Computed values

When AlN (P63mc) is measured, the ionisation energy is 9.5 eV (air-exposed epitaxial film, unchanged after sputter and anneal, synchrotron ARUPS). At the r2SCAN level, the (110) surface of AlN [F-43m] (9.3 Å film) shows an ionization energy of 5.90 eV.
At the r2SCAN level, a neutral vacant vanadium site (Va_V) in HfTiVN₃ [P3m1] (24-atom cell, from the pure elements) (remark: doubtful: it includes the strain energy of another functional's geometry) shows a formation energy of 1.30 eV.